[RPBE] a single Ru adatom on Mo(110) with Si in a quarter of its top layer (remark: not checked against measurements; the added element's arrangement is assumed): hopping barrier along the easiest diffusion direction = 0.874 eV, activation energy for adatom exchange with a surface atom = 0.785 eV
[r2SCAN+rVV10//PBE0-D3(BJ)] gas-phase reaction Hf(CH3)2Cp2 → Hf(CH3)2Cp + Cp (remark: not checked against measurements): molar enthalpy of reaction at 298 K = 420.3 kJ mol⁻¹
[rev-vdW-DF2] NCCHO adsorbed on Cu(111) (remark: this method missed its lab check): E_ad (negative = bound) = -0.72 eV, formation energy referenced to gas-phase NH3, CH4, H2O and H2 = 5.11 eV
[rev-vdW-DF2] Cu adatom on bare WC(0001), W-terminated (remark: the same calculation in r2SCAN+rVV10 missed its lab check on barriers): hopping barrier along the easiest diffusion direction = 0.195 eV
[rev-vdW-DF2//r2SCAN+rVV10] a-Al2O3 with surface OH (rearranged structure) after OH → Cl exchange at 5.4 sites/nm², A = 1.11 nm² per surface cell (remark: a rebuilt layer, which a real surface needn't reach; one patch of a glass that a learned potential made): ΔE_vac vs. the unmodified surface (referenced to the potential deep in the slab) = 2.69 eV
[LDA on PBEsol geometries] trimolybdenum silicide (Pm-3n), randomly distributed Mo_Si substitutional defects, defect-to-lattice-site ratio 12.0:100, corresponding to 48% of the silicon positions: density of states at the Fermi level = 0.64 states/(eV atom)
[DFT-LDA] anatase TiO2 with 5 Ti replaced by Hf in a supercell of 8 formula units, one SQS supercell relaxed to zero stress, P2 symmetry, parent anatase axes, a ≤ b, clamped single-domain response at 0 K (remark: the same calculation in r2SCAN+rVV10 missed its lab check): ε_r along b between E = −1 and +1 MV/cm = 22.1, induced polarization ΔP along b at E = 1 MV/cm = 1.87 μC/cm², energy-storage density W at E = 1 MV/cm (E ∥ b) = 0.93 J/cm³
[DFT (r2SCAN)] amorphous InGaZnO4 with a low mass density of 5.24 g cm⁻³, Zn atom (bonded to 4 O; 3.17 Å from the defect) at an O vacancy (charge +2; the missing O was bonded to 2 In and 1 Zn; nearest metals In at 2.0 Å, In at 2.1 Å, Zn at 2.3 Å, Ga at 3.1 Å and Zn at 3.2 Å) (remark: not checked against measurements; a learned potential made the glass; includes a lasting rearrangement of the glass; without the cell's charged background, about 0.2 eV higher per unit of positive charge; with the core hole its sign may differ): initial-state zinc 1s core-electron binding energy minus its mean value in the film without defects = 0.57 eV, Zn 1s binding energy shift in the initial-state approximation, relative to the same atom without the defect = 0.48 eV